DFT results

Crystal	Symmetry	Method	Result
LaMgIrIn3	Pmma	r²SCAN	ε″ (interband, 0.5 eV) 22; ε″ (interband, 0.75 eV) 16; ε″ (interband, 1 eV) 16; ε″ (interband, 1.25 eV) 28; ε″ (interband, 1.5 eV) 31; ε″ (interband, 2 eV) 27
tetragonal HfCo4Sn6	I-42m	r²SCAN	5p-projected electron count per Sn site in the occupied bands 2.7; mean energy of the filled tin 5p states measured from the Fermi level -3.94 eV
tetragonal Ba2FeO4	I4/mmm	r2SCAN+U	Ba 5d PDOS at EF (states/eV/Ba atom) 0.007; Fe 3d PDOS at EF (states/eV/Fe atom) 0.12; O 2p PDOS at EF (states/eV/O atom) 0.11
Ti4CrCo3	P4/mmm	r2SCAN + SOC	net spin magnetization 0.11 T
rhombohedral Rb3MnIn3Br8	R-3m	r2SCAN+U+rVV10	average spin moment per Mn atom including induced moments 5 Bohr magnetons
cubic Mn3Fe2Ge3O12	Ia-3d	r2SCAN+U	band gap pressure coefficient -7.8 meV/GPa; calculated band gap volume deformation potential 1.13 eV; calculated volume deformation potential of the minimum direct band gap 0.76 eV; d ln M/d ln V 0.12; bulk modulus of elasticity 146 GPa
hexagonal Mg5Ga	P-6m2	r²SCAN	unscreened plasma frequency 6.66 eV; Fermi velocity vF (rms) 10.2 ×10⁵ m/s; ρ0λ product 12.1 ×10⁻¹⁶ Ω m²; min. plasma freq. 6.54 eV; highest plasma frequency ωp in any direction 6.91 eV; product of resistivity and electron mean free path along the most favourable axis 11.1 ×10⁻¹⁶ Ω m²
tetragonal CaMg6VO8	P4/mmm	HSE06	calculated band gap 2.9 eV